At the r²SCAN level, MgHf2S4 (C2/m) shows an elastic constant (C44) of 57.4 GPa, an elastic constant (C55) of 52.5 GPa, an elastic constant (C66) of 32.1 GPa, an elastic constant (C15) of -3.4 GPa, an elastic constant (C25) of 2.4 GPa and an elastic constant (C35) of -6.8 GPa. According to r²SCAN, Sn4Au4Y3 (Immm, #71) has a colour CIELAB (L*) of 77, a colour CIELAB (a*) of 2, a colour CIELAB (b*) of -1 and a colour CIELAB (C*) of 2. According to r²SCAN, MnAgS2 (Cm, #8) has a resistivity times mean free path along worst axis of 72.1 ×10⁻¹⁶ Ω m². At the r²SCAN level, Au4LaSi2 (Cmmm, #65) shows a field gradient Vzz (La) of -3.53 ×10²¹ V/m², a field gradient's asymmetry (La) of 0.54, a quadrupole coupling size (La) of 17.6 MHz, a highest NQR line (La) of 3.65 MHz, a field gradient Vzz (Si) of 1.45 ×10²¹ V/m² and a field gradient's asymmetry (Si) of 0.12. According to r²SCAN, Sn4Ag3PtSr2 (P-4m2, #115) has a unscreened plasma energy of free electrons of 5.11 eV, a least unscreened plasma energy over polarisations of 3.03 eV, a lowest plasmon of 11.40 eV, a plasmonic quality −ε1/ε2 at 633 nm of 0.82, a sunlight absorbed by an opaque piece of 36 % and a daylight through a 10 nm film of 47 %. At the r²SCAN level, Ca6Ge2NF (Fm-3m, #225) shows a mean electron mass of 0.16 m_e. At the HSE level, Ca4N2HBr (R-3m, #166) shows a theoretical band gap of 3.2 eV. At the HSE level, PdLi2Rb2O4 (C2/m, #12) shows a theoretical band gap of 2.4 eV. According to r2SCAN+rVV10, HgCu2I3Br (Cm, #8) has a quadrupole coupling size (Br) of 144 MHz and a highest NQR line (Br) of 75.0 MHz. At the r²SCAN level, Rh3Er2Ge5 (C2/c, #15) shows a nearest neighbours (Rh–Ge) of 2.38 Å and a nearest neighbours (Er–Ge) of 3.00 Å. At the r²SCAN level, CuGeP2 (I-42d) shows a field gradient Vzz (Cu) of 0.49 ×10²¹ V/m², a field gradient's asymmetry (Cu) of 0.00, a quadrupole coupling size (Cu) of 2.61 MHz, a highest NQR line (Cu) of 1.30 MHz, a field gradient Vzz (Ge) of 0.20 ×10²¹ V/m² and a field gradient's asymmetry (Ge) of 0.00. At the r²SCAN level, Rh2Sr (P6_3/mmc, #194) shows a field gradient Vzz (Sr) of 0.71 ×10²¹ V/m², a field gradient's asymmetry (Sr) of 0.00, a quadrupole coupling size (Sr) of 5.26 MHz and a highest NQR line (Sr) of 0.876 MHz. According to r2SCAN+rVV10, C12H21NO4 (P1, #1) has an energy of formation of -0.3 eV/atom. At the r2SCAN+rVV10 level, CsLuAgSe3 (Cmcm) shows a volume of 29 Å³/atom. At the r²SCAN level, GaNiHf (P-62m, #189) (remark: metallic, and in good metals electrons carry most of the heat) shows a bulk over shear modulus of 1.77, a longitudinal sound speed of 5.05 km/s, a transverse sound speed of 2.87 km/s, a mean sound speed of 3.19 km/s, a Debye temperature of 383 K and a minimum lattice thermal conductivity of 0.98 W/(m K). At the r²SCAN level, SrRh2Si2 (Fddd) shows a mean Bader basin volume (Sr) of 18.4 Å³, a mean Bader basin volume (Rh) of 22.7 Å³ and a mean Bader basin volume (Si) of 16.1 Å³.